Calculated properties

Within r2SCAN, Hf3SnO8 (P1) is found to have a mean electron effective mass of 1.28 electron masses.

Within r2SCAN, without spin-orbit coupling, over all directions, O2 P2 S6 Sr3 (C2/m) is found to have a mean electron effective mass of 0.74 electron masses.

Within HSE06 with spin-orbit coupling where it matters, over all directions, As1 In3 Te6 (P-1) is found to have a mean electron effective mass of 0.37 electron masses.

Er1 O1 Si1 (R-3m) was studied in HSE06 with spin-orbit coupling where it matters, over all directions (remark: without spin-orbit coupling), where its mean electron effective mass equals 0.95 electron masses.

In the lab, SnO2 (P42/mnm) shows an electron mass of 0.3 m_e (density-of-states). pyrite-type tin(IV) oxide was studied in HSE06 with spin-orbit coupling where it matters, over all directions, where its mean electron effective mass equals 0.20 electron masses.

Ba1 Bi2 O4 (C2/m) was studied in HSE06 with spin-orbit coupling where it matters, where its mean electron effective mass equals 0.49 electron masses.

F1 P1 Sr1 Zn1 (P4/nmm) was studied in HSE06 with spin-orbit coupling where it matters, over all directions, where its mean electron effective mass equals 0.27 electron masses.

Within r2SCAN+rVV10, without spin-orbit coupling, over all directions, Cd1 Ge1 Te4 Tl2 (I-42m) is found to have a mean electron effective mass of 0.24 electron masses.

Cu2 Ge1 S3 Te1 Zn1 (P1) (carriers: electrons) was studied in HSE06 with spin-orbit coupling where it matters, over all directions, where its mean electron effective mass equals 0.29 electron masses.

Within r2SCAN, without spin-orbit coupling, over all directions, As2 Hg1 O6 (P-31m) is found to have a mean electron effective mass of 0.23 electron masses.

Within r2SCAN, without spin-orbit coupling, over all directions, Ge1 O8 Zr3 (I-42m) is found to have a mean electron effective mass of 1.52 electron masses.

Ge1 K1 S3 Tl1 (C2/m) was studied in r2SCAN+rVV10, without spin-orbit coupling, over all directions, where its mean electron effective mass equals 1.07 electron masses.

Ag1 Ga1 Hg2 Se4 (Cm) was studied in HSE06 with spin-orbit coupling where it matters, over all directions, where its mean electron effective mass equals 0.11 electron masses.

Within r2SCAN+rVV10, without spin-orbit coupling, over all directions, SrSc2Te4 (Pnma) is found to have a mean electron effective mass of 0.58 electron masses.

In2 Sn1 Te1 (I-42d) was studied in r2SCAN, without spin-orbit coupling, over all directions, where its mean electron effective mass equals 0.03 electron masses.

Within r2SCAN, without spin-orbit coupling, over all directions, As12 O20 Ru1 (I23) is found to have a mean electron effective mass of 5.56 electron masses.